DFT results

Formula	Symmetry	Case	Method	Remark	Orbital MR (B ⊥ I, Bλ = 100 T nm, three-axis average) [%]	Orbital MR (B ⊥ I, Bλ = 1000 T nm, three-axis average) [%]	Longitudinal orbital MR ratio [ρ(B) − ρ(0)]/ρ(0) at Bℓ = 100 T nm, three-axis mean [%]	Longitudinal orbital MR ratio [ρ(B) − ρ(0)]/ρ(0) at Bℓ = 1000 T nm, three-axis mean [%]
alpha-ThSi2-type LaGe2	I4_1/amd	r²SCAN geometry	r2SCAN + Boltzmann transport with a constant mean free path	not checked against measurements	3.4	84	1.9	30
B2 IrAl	-	r²SCAN geometry	r2SCAN + SOC + Boltzmann transport with a constant mean free path	not checked against measurements	1.2	41	0.32	5.1
SrPd2Bi2	P2_1/m	crystal structure from r2SCAN, cell edges b, a, c in order of increasing length	LAK + Boltzmann transport with a constant mean free path	not checked against measurements; without dispersion, so weakly bound layers or chains may lie too far apart	3.5	68	1.8	23
Sc2RuSi2	C2/m	r2SCAN structure, axes b < c < a	r2SCAN + SOC + Boltzmann transport with a constant mean free path	not checked against measurements	1.5	52	0.77	20
Pd2Tl	Pnma	r2SCAN structure, axes b < a < c	PBEsol + Boltzmann transport with a constant mean free path	not checked against measurements	2.3	51	1.6	30
La3Al11	Immm	r2SCAN structure, axes a < b < c	LAK + Boltzmann transport with a constant mean free path	not checked against measurements	6.7	110	3.7	39
YCuPb	P6_3mc	r²SCAN geometry	r2SCAN + SOC + Boltzmann transport with a constant mean free path	not checked against measurements	1.6	80	0.39	7.3
Pt5Se4	P2_1/c	crystal structure from r2SCAN, cell edges b, a, c in order of increasing length	r2SCAN + SOC + Boltzmann transport with a constant mean free path	not checked against measurements	3.2	88	2.0	44
ScPtGe	Pnma	crystal structure from r2SCAN, cell edges b, a, c in order of increasing length	LAK + Boltzmann transport with a constant mean free path	not checked against measurements	2.1	43	1.3	23
Y5Ge3	P6_3/mcm	r²SCAN geometry	LAK + Boltzmann transport with a constant mean free path	not checked against measurements	2.0	41	0.76	12
D019 Mg3Cd	-	r²SCAN geometry	PBEsol + Boltzmann transport with a constant mean free path	not checked against measurements	5.8	110	3.1	42
ZrCu2P2	P-3m1	r²SCAN geometry	r2SCAN + Boltzmann transport with a constant mean free path	not checked against measurements	2.6	88	1.2	31
Ca2In	Pnma	crystal structure from r2SCAN, cell edges b, a, c in order of increasing length	r2SCAN + Boltzmann transport with a constant mean free path	not checked against measurements	3.5	96	1.5	26
Pd3Tl2S2	R-3m	r²SCAN geometry	LAK + Boltzmann transport with a constant mean free path	not checked against measurements	3.1	88	1.8	42
Cs7O	P-6m2	r2SCAN structure	r2SCAN + Boltzmann transport with a constant mean free path	not checked against measurements	14	200	6.8	56
ZrPdGe	Pnma	crystal structure from r2SCAN, cell edges b, a, c in order of increasing length	LAK + Boltzmann transport with a constant mean free path	not checked against measurements; its Fermi surface is small, so slight doping could change this greatly	5.5	180	0.90	15